Compound & Space group & Case & Functional & Result \\
\hline
ZrCdF₆ & Fm3̄m & neutral antisite Cd on the Zr sublattice, relative to the pure elements, supercell of 32 atoms & r²SCAN & formation energy 14.17 eV \\
PdAsS(001) surface & P2₁3 & film thickness 11.8 Å & MACE-MPA-0 (machine-learned potential) & surface energy 0.47 J/m2 \\